The reaction Hf* + 4 F* + 2 Ga(NMe2)3(g) → Hf vacancy + HfF2(NMe2)2(g) + 2 GaF(NMe2)2(g) at a top Hf atom (originally bonded to 6 F) on HfF4(100) surface (cell area 1.52 nm²) was studied in rev-vdW-DF2//r²SCAN+rVV10 (remark: r2SCAN+rVV10 missed its lab check on which materials etch), where its energy of the overall reaction per atom removed equals 3.47 eV.
Within TASK on r²SCAN geometries, the 3C polytype of SiC (F-43m) with nitrogen substituting for 3.12% of the carbon at a dopant density of 1.5×10²¹ cm⁻³ (neutral dopants on a regular lattice, r2SCAN cell of the dopant-free crystal, SOC off) (remark: the same calculation in HSE06 missed its lab check) is found to have a calculated electron-induced band gap change in the pristine host (jellium model, equal carrier density) of -0.045 eV, an optical mass m_opt with the donors replaced by host atoms and jellium at the same free-electron count of 0.346 mₑ and a Drude plasma frequency of the pristine host with the same electron concentration and a uniform compensating background of 2.45 eV.
Within LC-ωPBE, an N dangling bond (backed by two Si) near the interface of Si3N4 on the polar faces of Al0.25Ga0.75N (5.5 Å into the amorphous Si3N4 from interface 1, the metal face, (0001), of Al0.25Ga0.75N against Si3N4, total charge 0, reaction: N• + H2 → N-H + H) (remark: one path at one site in one model; an end point may not be fully relaxed; more than one step, with one saddle converged; not checked against measurements) is found to have a forward energy barrier of 0.11 eV.
one Nb atom on a free-standing graphene membrane with an O-substituted one-ring nanopore (6 C atoms missing, 6 rim atoms replaced by O) was studied in r²SCAN+rVV10 (remark: this method missed its lab check), where its binding energy at the global-minimum site with respect to the free atom, positive if bound equals 1.66 eV, its energy change on moving one Nb atom from the bulk to its most stable site equals 5.10 eV and its energy of the most strongly bound site measured from the adatom state on the pristine sheet equals -0.42 eV.
Arsenic in an interstitial position in hexagonal CdSe was studied in r²SCAN+rVV10 (remark: this charge state isn't settled), where its d_NN(As–Se) at q = +3 equals 2.50 Å, its d_NN(As–Cd) at q = +1 equals 2.46 Å, its d_NN(As–Se) at q = 0 equals 2.41 Å and its d_NN(As–Se) at q = -1 equals 2.39 Å.
The reaction B2H6(g) → BH3* + BH3(g) (dissociative adsorption) at the two atoms of one dimer (bare Ge and bare Ge) on otherwise H-covered Si(001)-2×1, with its top layer of Ge (2.36 nm² cell) was studied in r²SCAN+rVV10 (remark: this method missed its lab check on barriers; the products lie above the transition state; the saddle covers only part of the step), where its barrier height referenced to the adsorbed state equals 0.44 eV, its transition-state energy relative to the separated reactants equals 0.10 eV and its effective energy barrier including the desorption step (largest climb from any state to any later state) equals 0.86 eV.
Within HSE06 on r²SCAN geometries, an O atom (bonded to 3 In and 1 Zn; 3.28 Å from the defect) at an O vacancy (charge 0; the missing O was bonded to 3 In and 1 Zn; nearest metals In at 1.7 Å, Zn at 1.8 Å, In at 2.2 Å, In at 3.0 Å and In at 3.3 Å) in amorphous In-Zn oxide (In:Zn = 2:1) (remark: such values missed their lab check; a learned potential made the glass; it may ionize in a larger cell) is found to have a NQCC C_Q for ¹⁷O of -2.88 MHz.
Within r2SCAN, P on S's site next to a vacancy of S in 2H-MoS2 (P63/mmc) (2H polytype, at the measured lattice, charge -1, atom: Mo with 4 S at 2.37 to 2.39 Å and 1 P at 2.40 Å, 2.4 Å from the defect) is found to have a net Bader charge on Mo in the ground state of 1.00 e and a Δq_Bader(Mo) relative to the pristine bulk of -0.24 e.
Within rev-vdW-DF2, a single Ge-for-Cu substitution 1.0 Å under the terminating Al plane of θ-CuAl2(001) (germanium relaxes away from the ideal site) (remark: this method missed its lab check on pure metals) is found to have a substitution energy of Ge for Cu relative to bulk Ge and bulk Cu of 0.48 eV and an energy change on moving the impurity to this site from an equivalent site 3.5 Å below the surface of -0.73 eV.
the gas-phase dissociative electron attachment e⁻ + SiH(OEt)3 → Si(OEt)3 + H⁻ was studied in r²SCAN-D4//ωB97X-D3(BJ) (remark: not checked against measurements), where its minimum energy thermochemically required for the reaction at 0 K equals 3.22 eV.
Within transition-state theory on optB88-vdW//r²SCAN+rVV10, the reaction Ti(NMe2)4 → Ti(NMe2)3* + NMe2* (Ti(NMe2)4 = tetrakis(dimethylamido)titanium) at a full inhibitor layer of acetic acid (bound by AcOH → C2H3O2* + ½ H2; 7.6 per nm²), less one molecule per cell, on clean (0001) surface of ruthenium (cell footprint 1.57 nm², gas pressure set to 10 Pa) (remark: not checked against measurements; a surface atom is drawn up, over an unknown barrier; from a constrained structure, not a true saddle; the final products' energy is unknown; with estimated vibrations) is found to have a base-10 logarithm of the per-site net rate in s⁻¹ at 150 °C, assuming no competing reactions of -69.0, a base-10 logarithm of the per-site net rate in s⁻¹ at 250 °C, assuming no competing reactions of -57.1 and a base-10 logarithm of the per-site net rate in s⁻¹ at 350 °C, assuming no competing reactions of -49.0.
Within r2SCAN, interstitial N in monoclinic HfO2 (P21/c) (charge -1, on the O site with 3 Hf at 2.04 to 2.14 Å) (remark: such values missed their lab check) is found to have an initial-state shift in O 1s core-electron binding energy (ΔCEBE) from its perfect-crystal value, for a single atom 1.5 Å from the defect center of 1.39 eV, an initial-state shift in O 1s core-electron binding energy (ΔCEBE) from its perfect-crystal value, for a single atom 2.5 Å from the defect center of -0.36 eV, an initial-state ΔBE(O 1s) w.r.t. perfect crystal (one atom at r = 2.7 Å from defect center, 3rd highest value of 3 site types at this r) of -0.34 eV, an O 1s binding-energy shift from the defect-free crystal in the initial-state approximation (average of 2 atoms 2.7 Å from the defect center, 2nd highest shift of 3 distinct groups at that distance) of -0.22 eV, an initial-state O 1s BE shift vs. pristine bulk (one atom at 2.7 Å from the defect center, highest-valued of 3 distinct environments there) of -0.13 eV and an initial-state shift in O 1s core-electron binding energy (ΔCEBE) from its perfect-crystal value, for a single atom 2.9 Å from the defect center of -0.19 eV.
An O atom (neighbours Ga at 1.84 Å (which has 4 O), Ga at 1.90 Å (4 O), In at 2.11 Å (4 O); 2.3 Å from the defect) at an O vacancy (charge +2; the missing O was bonded to 1 In and 2 Ga; nearest metals In at 2.5 Å, Ga at 2.6 Å, Ga at 2.8 Å, Zn at 3.3 Å and Zn at 3.3 Å) in low-density amorphous structure of InGaZnO4 at 4.75 grams per cubic centimetre was studied in r2SCAN (remark: such values missed their lab check; a learned potential made the glass), where its NQCC C_Q for ¹⁷O equals 6.26 MHz and its asymmetry parameter η of the electric field gradient tensor equals 0.19.
gaseous HfCl3(NH2) (name: amidotrichlorohafnium) was studied in ωB97X-D3(BJ), where its zero point energy (ZPE) equals 0.762 eV, its ω_min (harmonic) equals 47 cm⁻¹ and its harmonic wavenumber of the highest-frequency mode equals 3659 cm⁻¹.
Within r2SCAN, Mg-doped wurtzite ZnO with Mg on 66.7% of cation sites ((0001) film, ε_xx = ε_yy = +1%, single SQS cell (Mg32Zn16O48)) (remark: not checked against measurements) is found to have a longitudinal acoustic velocity along c (open circuit) of 7.07 km/s.
hexagonal wurtzite AlN having Ca on 6.25% of its cation sites and compensating vacancies on 2.08% of its N sites (stress-free, Al45Ca3N47 SQS supercell, one configuration) was studied in r²SCAN+rVV10 (remark: this method missed its lab check), where its electromechanical coupling coefficient k_t² equals 16.6 %.